Calculated properties

| Crystal | Symmetry | Functional | Calculated smallest direct gap [eV] |
|---|---|---|---|
| BaPbZr2O6 | Pmm2 | GW (G0W0@PBE) | 4.663 |